We ran DFT-PBEsol on non-polar orthorhombic (Pbcn) Hf0.5Zr0.5O2 (clamped to the polar phase's (011) plane at +3% biaxial strain, in its own lowest orientation, one quasi-random Hf16Zr16O64 cell) (remark: not checked against measurements) and found that its energy above the polar Pca2_1 film is 66.7 meV per formula unit. We ran HSE06 on r²SCAN+rVV10 geometries on tetragonal (P42/nmc) ZrO2 with La on 6.25% of the cation sites and compensating vacancies on 1.56% of the O sites (clamped to the polar phase's (001) plane at -1% biaxial strain, in its own lowest orientation, one quasi-random Zr30La2O63 cell) (remark: the same calculation in r2SCAN+rVV10 missed its lab check) and found that its energy above the polar Pca2_1 film is 4.7 meV per formula unit. We ran HSE06 on r²SCAN+rVV10 geometries on antipolar orthorhombic (Pbca) ZrO2 with Nd on 6.25% of the cation sites and compensating vacancies on 1.56% of the O sites (clamped to the polar phase's (111) plane at 0% biaxial strain, in its own lowest orientation, one quasi-random Zr30Nd2O63 cell) (remark: not checked against measurements) and found that its energy above the polar Pca2_1 film is -1.3 meV per formula unit. When monoclinic (P21/c) Hf0.5Zr0.5O2 with Mg on 6.25% of the cation sites and compensating vacancies on 3.12% of the O sites (clamped to the polar phase's (111) plane at 0% biaxial strain, in its own lowest orientation, one quasi-random Hf15Zr15Mg2O62 cell) is calculated with HSE06 on r²SCAN+rVV10 geometries (remark: not checked against measurements; the monoclinic phase is strongly distorted), the energy above the polar Pca2_1 film is 15.0 meV per formula unit. We ran DFT-r2SCAN on gadolinium-doped Hf0.5Zr0.5O2, antipolar orthorhombic phase (Pbca), 12.5% of cation sites doped, 3.12% of oxygen sites vacant as compensation (Hf14Zr14Gd4O62 SQS supercell, one configuration, matched to the polar phase's (111) plane at +2% biaxial strain, own lowest-energy orientation) (remark: not checked against measurements; the polar phase is strongly distorted) and found that its energy above the polar Pca2_1 film is -6.9 meV per formula unit. We ran DFT (LDA) on Ce-substituted ZrO2 (monoclinic, P21/c) with a Ce cation fraction of 12.5% (Zr28Ce4O64 SQS supercell, one configuration, matched to the polar phase's (001) plane at -2% biaxial strain, own lowest-energy orientation) (remark: not checked against measurements; the monoclinic phase is strongly distorted) and found that its energy above the polar Pca2_1 film is -4.9 meV per formula unit. When tetragonal (P42/nmc) HfO2 with Sn on 6.25% of the cation sites (clamped to the polar phase's (111) plane at +2% biaxial strain, in its own lowest orientation, one quasi-random Hf30Sn2O64 cell) is calculated with r²SCAN+rVV10 (remark: this method missed its lab check; the tetragonal cell is distorted, and is tetragonal only on average), the energy above the polar Pca2_1 film is 45.8 meV per formula unit. We ran HSE06 on r²SCAN+rVV10 geometries on tetragonal (P42/nmc) HfO2 with Be on 3.12% of the cation sites and compensating vacancies on 1.56% of the O sites (clamped to the polar phase's (001) plane at 0% biaxial strain, in its own lowest orientation, one quasi-random Hf31BeO63 cell) (remark: the same calculation in r2SCAN+rVV10 missed its lab check; the tetragonal cell is distorted, and is tetragonal only on average) and found that its energy above the polar Pca2_1 film is 31.7 meV per formula unit. We ran HSE06 on r²SCAN+rVV10 geometries on P42/nmc tetragonal Hf0.5Zr0.5O2, La on 12.5% of cation sites, compensating O vacancies on 3.12% of O sites (Hf14Zr14La4O62 SQS supercell, one configuration, matched to the polar phase's (111) plane at 0% biaxial strain, own lowest-energy orientation) (remark: the same calculation in r2SCAN+rVV10 missed its lab check; the tetragonal cell is distorted, and is tetragonal only on average) and found that its energy above the polar Pca2_1 film is -28.6 meV per formula unit. When P42/nmc tetragonal ZrO2, Al on 12.5% of cation sites, compensating O vacancies on 3.12% of O sites (Zr28Al4O62 SQS supercell, one configuration, matched to the polar phase's (001) plane at -2% biaxial strain, own lowest-energy orientation) is calculated with DFT (LDA) (remark: the same calculation in r2SCAN+rVV10 missed its lab check; the polar phase is strongly distorted; the tetragonal cell is distorted, and is tetragonal only on average), the energy above the polar Pca2_1 film is -45.5 meV per formula unit. When N-substituted m-phase HfO2 (P21/c) with an anion-site N fraction of 3.12% and a compensating O-vacancy fraction of 1.56% (Hf32O61N2 supercell in its lowest-energy orientation, clamped to the 0% biaxially strained (001) plane of the polar phase) is calculated with HSE06 on r²SCAN+rVV10 geometries (remark: not checked against measurements), the energy above the polar Pca2_1 film is -65.3 meV per formula unit. We ran r²SCAN+rVV10 on ZrO2 + 12.5 at.% Ti (cation basis), orthorhombic Pbca, antipolar (Zr28Ti4O64 SQS supercell, one configuration, matched to the polar phase's (001) plane at 0% biaxial strain, own lowest-energy orientation) (remark: not checked against measurements) and found that its energy above the polar Pca2_1 film is -4.1 meV per formula unit. When tetragonal (P42/nmc) Hf0.5Zr0.5O2 with Y on 12.5% of the cation sites and compensating vacancies on 3.12% of the O sites (clamped to the polar phase's (001) plane at -2% biaxial strain, in its own lowest orientation, one quasi-random Hf14Zr14Y4O62 cell) is calculated with DFT-PBEsol (remark: the same calculation in r2SCAN+rVV10 missed its lab check), the energy above the polar Pca2_1 film is -25.4 meV per formula unit. We ran DFT-PBEsol on yttrium-doped ZrO2, antipolar orthorhombic phase (Pbca), 12.5% of cation sites doped, 3.12% of oxygen sites vacant as compensation (Zr28Y4O62 SQS supercell, one configuration, matched to the polar phase's (111) plane at 0% biaxial strain, own lowest-energy orientation) (remark: not checked against measurements; a more distorted form of the stress-free polar phase is lower) and found that its energy above the polar Pca2_1 film is -16.4 meV per formula unit. When polar orthorhombic (Pca21) Hf0.5Zr0.5O2 with Al on 6.25% of the cation sites and Ta on 6.25% of the cation sites (clamped to the polar phase's (001) plane at -2% biaxial strain, in its own lowest orientation, one quasi-random Hf14Zr14Al2Ta2O64 cell) is calculated with r²SCAN+rVV10 (remark: not checked against measurements), the energy above the polar Pca2_1 film is -13.8 meV per formula unit. When antipolar orthorhombic (Pbca) ZrO2 with N on 3.12% of the anion sites and compensating vacancies on 1.56% of the O sites (clamped to the polar phase's (111) plane at +2% biaxial strain, in its own lowest orientation, Zr32O61N2 cell) is calculated with HSE06 on r²SCAN+rVV10 geometries (remark: not checked against measurements), the energy above the polar Pca2_1 film is 2.7 meV per formula unit. When oxygen-deficient ferroelectric o-phase ZrO2 (Pca2_1), uncompensated, O-site vacancy fraction 1.56% (Zr32O63 supercell in its lowest-energy orientation, clamped to the +2% biaxially strained (001) plane of the polar phase) is calculated with DFT (LDA) (remark: not checked against measurements), the energy above the polar Pca2_1 film is -6.6 meV per formula unit. We ran HSE06 on r²SCAN+rVV10 geometries on tetragonal (P42/nmc) Hf0.5Zr0.5O2 with Sr on 3.12% of the cation sites and compensating vacancies on 1.56% of the O sites (clamped to the polar phase's (001) plane at -2% biaxial strain, in its own lowest orientation, one quasi-random Zr16Hf15SrO63 cell) (remark: the same calculation in r2SCAN+rVV10 missed its lab check) and found that its energy above the polar Pca2_1 film is 30.6 meV per formula unit. When Ti-substituted HfO2 (monoclinic, P21/c) with a Ti cation fraction of 12.5% (Hf28Ti4O64 SQS supercell, one configuration, matched to the polar phase's (111) plane at +2% biaxial strain, own lowest-energy orientation) is calculated with DFT-PBEsol (remark: not checked against measurements), the energy above the polar Pca2_1 film is -23.2 meV per formula unit. We ran DFT-PBEsol on monoclinic (P21/c) HfO2 with Er on 6.25% of the cation sites and compensating vacancies on 1.56% of the O sites (clamped to the polar phase's (001) plane at 0% biaxial strain, in its own lowest orientation, one quasi-random Hf30Er2O63 cell) (remark: not checked against measurements) and found that its energy above the polar Pca2_1 film is -42.3 meV per formula unit. When ZrO2 + 6.25 at.% Ce (cation basis), orthorhombic Pbca, antipolar (Zr30Ce2O64 SQS supercell, one configuration, matched to the polar phase's (001) plane at +2% biaxial strain, own lowest-energy orientation) is calculated with HSE06 on r²SCAN+rVV10 geometries (remark: not checked against measurements), the energy above the polar Pca2_1 film is -3.7 meV per formula unit. When polar Pca2₁ Hf0.5Zr0.5O2 with anion-site N at 3.12% and charge-compensating O vacancies at 1.56% of the O sites (Hf16Zr16O61N2 SQS supercell, one configuration, matched to the polar phase's (001) plane at 0% biaxial strain, own lowest-energy orientation) is calculated with DFT-r2SCAN (remark: not checked against measurements), the energy above the polar Pca2_1 film is 0.0 meV per formula unit. We ran DFT-r2SCAN on tetragonal P42/nmc Hf0.5Zr0.5O2 with Ce substituting 12.5% of the cations (Hf14Zr14Ce4O64 SQS supercell, one configuration, matched to the polar phase's (111) plane at +2% biaxial strain, own lowest-energy orientation) (remark: the same calculation in r2SCAN+rVV10 missed its lab check; the tetragonal cell is distorted, and is tetragonal only on average) and found that its energy above the polar Pca2_1 film is 10.1 meV per formula unit.